Simulation summary

In4 La1 Rh2 Y1 (#38) by r2SCAN → σ_abs/V for a small spherical nanoparticle in water at λ = 400–700 nm 14 μm²/μm³, σ_abs/V for a small spherical nanoparticle in water at λ = 700–1350 nm 6.7 μm²/μm³
Pd3CuSb (P21/m) by r2SCAN → σ_abs/V for a small spherical nanoparticle in water at λ = 400–700 nm 21 μm²/μm³, σ_abs/V for a small spherical nanoparticle in water at λ = 700–1350 nm 5.2 μm²/μm³
Ga1 Rh2 Sc1 (#123) by r2SCAN → σ_abs/V for a small spherical nanoparticle in water at λ = 400–700 nm 13 μm²/μm³, σ_abs/V for a small spherical nanoparticle in water at λ = 700–1350 nm 4.6 μm²/μm³
PdPt2B (Pnma) by r2SCAN → σ_abs/V for a small spherical nanoparticle in water at λ = 400–700 nm 17 μm²/μm³, σ_abs/V for a small spherical nanoparticle in water at λ = 700–1350 nm 4.7 μm²/μm³